Calculated properties

Compound & Case & Theory & r_Pt–Cl (new bond in product 1) [angstrom] & Mayer bond index for the Pt-Cl bond formed in the first product & First product's Hirshfeld charge on platinum [e] & Length of the newly formed Al–O bond in the second product [angstrom] & Mayer bond index for the Al-O bond formed in the second product & Hirshfeld charge on Al in the second product [e] \\
\hline
the gas-phase ligand exchange Pt(acac)2 + Al(CH3)2Cl → Pt(acac)Cl + Al(acac)(CH3)2 & acac: acetylacetonate & ωB97X-D3(BJ) & 2.22 & 0.96 & 0.23 & 1.85 & 1.34 & 0.50 \\